Calculations on B2 OsAl (1 1 0) with r2SCAN yield a surface energy of 2.6 J/m2.

With r2SCAN, from the optical spectrum, we obtain for Er2Cu2Pb [Cmmm, orthorhombic] a free-carrier plasma frequency ω_p of 4.60 eV.

Calculations on Zr2MoSi2 [P4/mbm] with r2SCAN yield an atomic volume of 17 Å³/atom.

With r2SCAN, we obtain for the (0001) surface of Y2Ir3Si [R-3m] a surface energy of 1.7 J/m2.

Calculations on CaTi2SnO6 [Pmn21] with r2SCAN with the gap of HSE06, with independent particles yield a k_film(633 nm) of 0.00 and a film refractive index at 633 nm of 2.53.

With r2SCAN with the coupling to phonons, we obtain for BaCu [P6_3/mmc, hexagonal] a linear specific heat coefficient at the r2SCAN level of 2.42 mJ/(mol K²).

Calculations on Ba3ZnO4 [Pnma, orthorhombic] with Meep, on r2SCAN with the gap of HSE06 yield a wire grid polarizer contrast ratio at 248 nm of 5.3 dB and a WGP transmission T (λ = 248 nm) of 80 %.

With r2SCAN, we obtain for barium metaplumbate [Imma, orthorhombic] a B_0 of 117 GPa.